Calculated properties

Task: estimate the r2SCAN+rVV10 result for PdS2 [Fd-3m].
Answer: bulk modulus B_0 52 GPa

Task: estimate the r2SCAN+rVV10 result for Zn2PtLi (221) [Fm-3m, no. 225].
Answer: γ_surf 1.40 J m-2